Simulation summary

Formula & Symmetry & Theory & Result \\
\hline
Tl2GeSe3 & P-1 & r²SCAN+rVV10 & electron density-of-states effective mass 1.2 m_0; 300 K effective density of conduction-band states N_C 3.3e+19 cm^-3; energy difference between the first and second conduction bands 0.49 eV; hole mass 0.81 m_0; DOS effective mass m*_DOS (holes) 1.7 m_0; effective density of states for holes at T = 300 K 5.6e+19 cm^-3 \\
Rb₂PdTe₂ & Immm & r²SCAN+rVV10 & electron density-of-states effective mass 1.9 m_0; 300 K effective density of conduction-band states N_C 6.8e+19 cm^-3; energy difference between the first and second conduction bands 2.42 eV; hole mass 0.62 m_0; DOS effective mass m*_DOS (holes) 1.8 m_0; effective density of states for holes at T = 300 K 6e+19 cm^-3 \\
LiAgP2S6 & C2/c & DFT (r2SCAN) & electron density-of-states effective mass 1.4 m_0; 300 K effective density of conduction-band states N_C 4e+19 cm^-3; energy difference between the first and second conduction bands 0.12 eV; hole mass 1.9 m_0; DOS effective mass m*_DOS (holes) 3.5 m_0; effective density of states for holes at T = 300 K 1.6e+20 cm^-3 \\
Y(OH)₂F & P2₁/m & DFT (r2SCAN) & electron density-of-states effective mass 0.67 m_0; 300 K effective density of conduction-band states N_C 1.4e+19 cm^-3; energy difference between the first and second conduction bands 1.33 eV; hole mass 2.4 m_0; DOS effective mass m*_DOS (holes) 2.7 m_0; effective density of states for holes at T = 300 K 1.1e+20 cm^-3 \\
Sr2HgF6 & Immm & DFT (r2SCAN) & electron density-of-states effective mass 0.74 m_0; 300 K effective density of conduction-band states N_C 1.6e+19 cm^-3; energy difference between the first and second conduction bands 4.73 eV; hole mass 4.0 m_0; DOS effective mass m*_DOS (holes) 6.8 m_0; effective density of states for holes at T = 300 K 4.4e+20 cm^-3 \\
InN & F4̄3m & HSE06 + SOC & electron density-of-states effective mass 0.052 m_0; 300 K effective density of conduction-band states N_C 3e+17 cm^-3; hole mass 1.0 m_0; DOS effective mass m*_DOS (holes) 2.2 m_0; effective density of states for holes at T = 300 K 8.3e+19 cm^-3 \\
YbCN2 & Pnma & DFT (r2SCAN) & electron density-of-states effective mass 0.96 m_0; 300 K effective density of conduction-band states N_C 2.4e+19 cm^-3; energy difference between the first and second conduction bands 0.00 eV; hole mass 14 m_0; DOS effective mass m*_DOS (holes) 18 m_0; effective density of states for holes at T = 300 K 1.9e+21 cm^-3 \\
CdO & P3m1 & DFT (r2SCAN) & electron density-of-states effective mass 0.050 m_0; 300 K effective density of conduction-band states N_C 2.8e+17 cm^-3; energy difference between the first and second conduction bands 1.24 eV; hole mass 2.1 m_0; DOS effective mass m*_DOS (holes) 2.8 m_0; effective density of states for holes at T = 300 K 1.2e+20 cm^-3 \\